Computed values

gas-phase reaction TeH(OH) → Te + H2O
functional: CCSD(T)//PBE0-D3(BJ)
remark: not checked against measurements; spin-orbit coupling is treated only roughly
ΔH_rxn at 298 K: 27.3 kJ mol⁻¹

Pd3B (palladium boride) [No. 62], DFT-r2SCAN optimised structure, c_0 < a_0 < b_0
functional: HSE06 + Boltzmann transport with a constant mean free path
remark: not checked against measurements
orbital contribution to the transverse MR ratio (3-axis avg., B·λ = 100 T·nm): 2.5 %
orbital contribution to the transverse MR ratio (3-axis avg., B·λ = 1000 T·nm): 44 %
orbital LMR at B × MFP = 100 T nm (mean of three axes): 1.3 %
orbital LMR at B × MFP = 1000 T nm (mean of three axes): 25 %

hydroxylated α-cristobalite SiO2(101) with 4.9 single silanols per nm², reaction Ge-O-H* + Hf(NMe2)4 → Ge-O-Hf(NMe2)3* + HNMe2 (next cycle's ligand exchange; following O-H* + GeCl4 → O-GeCl3* + HCl and then O-GeCl3* + H2O → O-GeCl2(OH)* + HCl and then O-GeCl2(OH)* + H2O → O-GeCl(OH)2* + HCl and then O-GeCl(OH)2* + H2O → O-Ge(OH)3* + HCl; the grafted Ge is bonded to one O of the surface), surface supercell of 1.63 nm²
functional: r2SCAN+rVV10
zero-point energy correction to the activation energy from the adsorbed state: -0.13 eV
ΔZPE of the transition state relative to the separated reactants: -0.09 eV
ΔE_ZPE of adsorption, prior to reaction: 0.04 eV

OH-terminated anatase TiO2(001) with 4.7 terminal OH groups per nm², reaction O-H* + O-Ti(NMe2)3* → (O)2Ti(NMe2)2* + HNMe2 (later ligand exchange; following O-H* + Ti(NMe2)4 → O-Ti(NMe2)3* + HNMe2; the grafted Ti is bonded to one O of the surface), surface supercell of 1.28 nm²
functional: r2SCAN+rVV10
remark: may be largely strain
d_Ti-O (new bond, final state): 1.89 Å

CH3O adsorbate layer on the Si termination of HfSi(210) (axis convention b < c < a), A = 1.07 nm²
functional: rev-vdW-DF2
remark: not checked against measurements; the surface itself rearranges; at best metastable in rev-vdW-DF2; may be far too high, as forms that rebuild the surface were set aside
adlayer formation energy per adsorbate at 12.2 nm⁻², from CH4(g), H2O(g) and H2(g): 0.52 eV

wurtzite AlN containing 16.7 at.% scandium relative to total cations, zero stress, one Al40Sc8N48 special quasirandom structure (SQS)
functional: r2SCAN+rVV10
remark: this method missed its lab check
thickness-mode electromechanical coupling coefficient kt²: 12.6 %

bare a-HfO2, reaction MoCl5 → MoCl4* + Cl* at a full inhibitor layer of aniline (bound by aniline → C6H6N* + H*; 1.7 per nm²), less one molecule per cell,, at a gas pressure of 10 Pa, in a 1.19 nm² simulation cell
functional: transition-state theory on optB88-vdW//r2SCAN+rVV10
remark: not checked against measurements; its electronic state is in doubt; one patch of a glass that a learned potential made; the product can fall back, so it assumes a further step that takes 1 s; the reference layer relaxed to a lower form; with estimated vibrations
log10 of the net rate per site in s⁻¹ at 250 °C, ignoring competing reactions: -0.4
log10 of the net rate per site in s⁻¹ at 400 °C, ignoring competing reactions: -0.3
log10 of the net rate per site in s⁻¹ at 550 °C, ignoring competing reactions: -0.2

bimolecular gas-phase exchange Zn(C2H5)2 + BH3 → ZnH(C2H5) + BH2CH2CH3
functional: ωB97X-D3(BJ)
entropy of reaction at 298 K and 1 bar: 21.7 J/(mol K)
ΔZPVE from reactants to products: 0.7 kJ mol⁻¹

amorphous InGaZnO4 with a low mass density of 5.24 g cm⁻³, O atom (bonded to 1 In, 1 Ga and 1 Zn at 1.80 to 2.09 Å), quenched structure 5, no defects
functional: r2SCAN meta-GGA
remark: such values missed their lab check; a learned potential made the glass
¹⁷O QCC (C_Q): 5.74 MHz
electric field gradient asymmetry parameter: 0.40

bare Rh(111), C atom (bonded to H, 2 C and Mg, and to Rh of the surface) of intact adsorbed MgCp2, coverage 1.01 per nm²
functional: r2SCAN+rVV10
remark: partly dissociated, with a bond stretched by over 18%; at best metastable, as a reacted form is lower
d_C-H: 1.10 Å
C-C bond distance: 1.44 Å
d_C-Mg: 2.48 Å
d(C–Rh_surf): 2.36 Å
height above the topmost non-hydrogen atom of the adsorbate-free surface: 2.5 Å

Mo(110) (clean surface), 1,3-diisopropylimidazol-2-ylidene adsorbed, supercell area of 1.12 nm²
functional: RPBE//r2SCAN+rVV10
remark: not checked against measurements
molecular ΔE_ads (negative for binding): -1.11 eV

H-covered GaN(0001) surface, reaction SiH2(g) + H* → SiH3* (insertion in a surface bond) at a surface Ga atom, three out of four top-layer atoms carry H, 1.05 nm² simulation cell
functional: transition-state theory on ωB97M-V//r2SCAN+rVV10
remark: not checked against measurements
base-10 logarithm of the rate constant (s⁻¹) at 700 °C, with the adsorbed state as the initial state: 10.4
base-10 logarithm of the rate constant (s⁻¹) at 900 °C, with the adsorbed state as the initial state: 10.9
base-10 logarithm of the rate constant (s⁻¹) at 1100 °C, with the adsorbed state as the initial state: 11.1

gaseous Fe(iPr-amd), name: (N,N'-diisopropylacetamidinato)iron
functional: r2SCAN-D4//ωB97X-D3(BJ)
remark: not checked against measurements
anion vertical electron detachment energy (VEDE): 0.69 eV

gas-phase reaction Al(CH3CH(CH3)O)(CH3)2 + Si(NH2)4 → Al(CH3)2(NH2) + Si(NH2)3(OCH(CH3)2), second reactant: a molecular model of an amino group; surface modeled: silicon nitride
functional: transition-state theory with Eckart tunneling on PBE0-D3(BJ)//ωB97X-D3(BJ)
remark: not checked against measurements; the pair has a much lower bound form, so the molecule may stay on the site instead; overstated, as the saddle lies below the reactants
log10 rate constant (cm3 molecule-1 s-1, 100 °C, high-P limit): -9.8
log10 rate constant (cm3 molecule-1 s-1, 200 °C, high-P limit): -11.1
log10 rate constant (cm3 molecule-1 s-1, 300 °C, high-P limit): -12.0
log10 rate constant (cm3 molecule-1 s-1, 400 °C, high-P limit): -12.7

2H-WS2 [P63/mmc], C on S's site, in the growth that favours it most, with chemical potentials relative to the elements of 0 eV for C and -1.17 eV for S
functional: r2SCAN+rVV10 with HSE06 band edges
remark: not checked against measurements
defect formation energy ΔH_D,q (q = 0, E_F = E_V): 2.62 eV
defect formation energy ΔH_D,q (q = -1, E_F = E_V): 3.27 eV
formation energy (E_F = E_g/2): 2.48 eV

substrate-free alpha-Al2O3 film (R-3c corundum) with (01-12) orientation and 8 layers of cations, Miller indices referred to a 4.8 × 4.8 × 13.0 Å cell, under +2% biaxial strain, clean surfaces
functional: r2SCAN+rVV10
remark: not checked against measurements; the k-mesh can miss a band edge
IP (average of both sides): 6.63 eV
electron affinity averaged over both surfaces: 1.86 eV
theoretical energy gap (counting any surface states): 4.77 eV